Formula  Symmetry  Case  Theory  Remark  Substitution energy E_sub [eV]
O8ScSi2Ta  I-4m2  Sb replacing Si (SbSi) (site 1 of 2), 1 of 6 replaced  MACE-MPA-0+D3(BJ) (machine-learned potential)  -  6.57
Mg3Zn5O8  P3m1  Al substituting for Zn (site 5 of 5), 1 in 15  SevenNet-l3i5 (machine-learned potential)  -  -2.87
CdN2Zr  R-3m  O replacing N (ON), 1 of 14 replaced  DFT-LDA  doubtful: it includes the strain energy of another functional's geometry  -1.98
GaInO3  R-3  Zn replacing Ga (ZnGa), 1 of 8 replaced  DFT (PBE)  -  2.89
TlGaSSe  P3m1  Sb substituting for Se (next to 3 Ga), 1 in 8  PBE+D3(BJ)  doubtful  1.70
Ga4S2SeTe  P3m1  Sb replacing Se (SbSe), 1 of 4 replaced  PET-OMat-S (machine-learned potential)  doubtful: it includes the strain energy of another functional's geometry  1.86
Cd2Mg2STe3  Pmm2  Ga replacing Cd (GaCd) (next to 4 Te), 1 of 8 replaced  r2SCAN meta-GGA  doubtful  1.17
Ag3CdSnZn3  Pmm2  Ga replacing Sn (GaSn), 1 of 4 replaced  r2SCAN meta-GGA  doubtful: it includes the strain energy of another functional's geometry  -0.19
HfN3Ti2  P-3m1  C replacing N (CN) (next to 6 Ti), 1 of 12 replaced  r2SCAN+rVV10+SOC  -  1.53
4H-CSi  -  Al replacing Si (AlSi) (site 2 of 2), 1 of 16 replaced  PBE+D3(BJ)  doubtful: it includes the strain energy of another functional's geometry  1.82
CrSi2  I4/mmm  Ta replacing Cr (TaCr), 1 of 9 replaced  vdW-DF  doubtful: it includes the strain energy of another functional's geometry  0.39
Ga4Pd4SrZr  Cmm2  Pt replacing Pd (PtPd) (site 2 of 3), 1 of 12 replaced  DFT (PBE)  -  -0.43
BiO5P  Cc  Ge replacing Bi (GeBi), 1 of 6 replaced  MACE-MPA-0+D3(BJ) (machine-learned potential)  -  1.02
FeLaSi  P4/nmm  Cr replacing Fe (CrFe), 1 of 8 replaced  DFT (PBEsol)  -  1.04
Ga2InN6Sc3  Cm  Si replacing Ga (SiGa) (site 2 of 2), 1 of 4 replaced  DFT (PBEsol)  -  -0.25
SeTe  P3221  I replacing Se (ISe), +1.6% biaxial strain in the (0001) plane, 1/12 doping  PBE+D3(BJ)  -  0.43